Computed values

Within WC, a (010)-oriented Rh<sub>2</sub>B surface (space group #62) (3.8 Å film) (remark: doubtful: it includes the strain energy of another functional's geometry) is found to have a surface energy of 2.1 J m⁻². Within r2SCAN+rVV10, a (110)-oriented high-pressure orthorhombic iron tetraphosphide surface (8.9 Å film) is found to have a surface energy of 1.6 J m⁻². a (11-20)-oriented SrMgCu<sub>2</sub>Ga<sub>2</sub> surface (space group #164) (8.5 Å film) was studied in HSE12 (remark: doubtful: it includes the strain energy of another functional's geometry), where its surface energy equals 0.9 J m⁻². Within HSE, a (11-20)-oriented ordered Mg<sub>0.4</sub>Cd<sub>0.6</sub>S<sub>0.8</sub>Se<sub>0.2</sub> surface (space group #160) (6.2 Å film) is found to have a surface energy of 0.5 J m⁻². a (010)-oriented ordered In<sub>0.8</sub>Ga<sub>0.2</sub>Te<sub>0.6</sub>Se<sub>0.4</sub> surface (space group #160) (6.3 Å film) was studied in HSE (remark: doubtful: it includes the strain energy of another functional's geometry), where its surface energy equals 0.2 J m⁻². Within r²SCAN, the (100) surface of Cu2NiO3 (space group Pmmn) (7.9 Å film) (remark: not the ground state) is found to have a surface energy of 0.8 J m⁻². Within HSE, a (110)-oriented Y<sub>5</sub>CuTe<sub>4</sub> surface (space group #87) (6.7 Å film) (remark: doubtful: it includes the strain energy of another functional's geometry) is found to have a surface energy of 0.6 J m⁻². Within LDA (VWN), a (111)-oriented AuCu3-type UPb<sub>3</sub> surface (10.9 Å film) (remark: not the ground state; doubtful: it includes the strain energy of another functional's geometry) is found to have a surface energy of 0.7 J m⁻². Within r2SCAN+SOC, a (010)-oriented ordered Cs<sub>0.2</sub>K<sub>0.8</sub>H surface (space group #12) (8.1 Å film) is found to have a surface energy of 0.3 J m⁻². a (11-20)-oriented CsSnBi surface (space group #186) (9.2 Å film) was studied in HSE (remark: doubtful: it includes the strain energy of another functional's geometry), where its surface energy equals 0.3 J m⁻². a (101)-oriented Sc<sub>5</sub>Pd<sub>4</sub>Zn surface (space group #123) (9.6 Å film) was studied in DFT-LDA (remark: doubtful: it includes the strain energy of another functional's geometry), where its surface energy equals 1.9 J m⁻². Within BEEF-vdW, the (001) surface plane of CdS (cadmium monosulfide) (space group #136) (10.4 Å film) (remark: doubtful: it includes the strain energy of another functional's geometry) is found to have a surface energy of 0.5 J m⁻². Within PET-MAD-S 1.6 (machine-learned potential), a (010)-oriented CsK<sub>2</sub>Cl<sub>3</sub> surface (space group #71) (9.8 Å film) is found to have a surface energy of 0.1 J m⁻². The (001) surface plane of SrMoO<sub>4</sub> (strontium molybdate(VI)) (space group #14) (3.5 Å film) was studied in HSE, where its surface energy equals 0.3 J m⁻². a (100)-oriented Mg<sub>3</sub>MnO<sub>4</sub> surface (space group #139) (4.3 Å film) was studied in r²SCAN (remark: not the ground state), where its surface energy equals 1.0 J m⁻². a (11-20)-oriented Sc<sub>2</sub>CuGa<sub>3</sub> surface (space group #156) (8.4 Å film) was studied in PET-OMAD-S (machine-learned potential), where its surface energy equals 1.5 J m⁻². Within HISS, the (110) surface of PdAgZn2 (space group Fm-3m) (10.8 Å film) (remark: doubtful: it includes the strain energy of another functional's geometry) is found to have a surface energy of 1.1 J m⁻². Within DFT-LDA, a (10-10)-oriented FeCo<sub>3</sub>Ni<sub>8</sub> surface (space group #162) (3.7 Å film) (remark: doubtful: it includes the strain energy of another functional's geometry) is found to have a surface energy of 3.5 J m⁻². Within MS0, a (100)-oriented Cs<sub>2</sub>NiH<sub>4</sub> surface (space group #139) (15.2 Å film) (remark: doubtful: it includes the strain energy of another functional's geometry) is found to have a surface energy of 0.2 J m⁻². a (101)-oriented TiRh<sub>5</sub>Ga<sub>4</sub> surface (space group #123) (11.5 Å film) was studied in MACE-MPA-0 (machine-learned potential), where its surface energy equals 1.9 J m⁻². Within N12, a (110)-oriented Y<sub>4</sub>CuIn surface (space group #11) (8.3 Å film) (remark: doubtful: it includes the strain energy of another functional's geometry) is found to have a surface energy of 1.2 J m⁻². Within GGA-PBEsol, the (100) surface of wurtzite-derived Mg2SbN3 (space group Cmc21) (5.1 Å film) is found to have a surface energy of 1.4 J m⁻². a (101)-oriented Mg<sub>4</sub>Pd<sub>5</sub>Cu surface (space group #123) (12.3 Å film) was studied in GGA-PBEsol, where its surface energy equals 1.7 J m⁻². a (10-10)-oriented SrLa<sub>2</sub> surface (space group #164) (16.4 Å film) was studied in r2SCAN+SOC (remark: doubtful: it includes the strain energy of another functional's geometry), where its surface energy equals 0.6 J m⁻². Within r²SCAN, a (010)-oriented Ru<sub>3</sub>GaAl<sub>2</sub> surface (space group #65) (6.3 Å film) is found to have a surface energy of 2.5 J m⁻². Within r²SCAN, a (110)-oriented LaCoPdSb<sub>2</sub> surface (space group #129) (9.0 Å film) is found to have a surface energy of 1.0 J m⁻². a (10-10)-oriented LaAu<sub>2</sub>In surface (space group #194) (12.5 Å film) was studied in r²SCAN, where its surface energy equals 1.1 J m⁻². Within GGA-PBEsol, the (001) surface of MnSi2 (space group I4/mmm) (7.3 Å film) is found to have a surface energy of 2.3 J m⁻². Within r²SCAN, a (11-20)-oriented CuBiS<sub>2</sub> surface (space group #166) (6.3 Å film) is found to have a surface energy of 0.4 J m⁻². Within HSE, a (010)-oriented Mg<sub>2</sub>Pt<sub>3</sub>Al surface (space group #65) (6.2 Å film) (remark: doubtful: it includes the strain energy of another functional's geometry) is found to have a surface energy of 1.7 J m⁻². a (010)-oriented Y<sub>5</sub>HfN<sub>6</sub> surface (space group #12) (5.1 Å film) was studied in GGA-PBEsol, where its surface energy equals 2.5 J m⁻². a (010)-oriented Y<sub>4</sub>N<sub>2</sub>Te<sub>3</sub> surface (space group #12) (6.1 Å film) was studied in AM05 (remark: doubtful: it includes the strain energy of another functional's geometry), where its surface energy equals 0.9 J m⁻².